DFT results

Within r²SCAN, MnNiAs (Pnma) is found to have a volume increase of the magnetic state relative to the nonmagnetic state of 16.44 % and a magnetic deformation proxy of 4.45 %.